First-principles data

## GaP, I incorporated on the P sublattice
r²SCAN results
shortest I–Ga bond length, q = +1: 2.75 angstrom
magnitude of the I displacement from its lattice site for defect charge +1: 0.18 angstrom
shortest I–Ga bond length, q = 0: 2.75 angstrom
magnitude of the I displacement from its lattice site for defect charge 0: 0.29 angstrom